Calculated properties

monolayer SnSe2 on a polar monolayer of α-In2Se3-type In2Te3, 2×2 on √3×√3 cells, rotated by 30°, the polar layer strained to fit, the polar layer's dipole away from SnSe2, which lies on its sixfold side; rev-vdW-DF2 (remark: not checked against measurements); vacuum-to-vacuum electrostatic potential step (top minus bottom) -0.938 V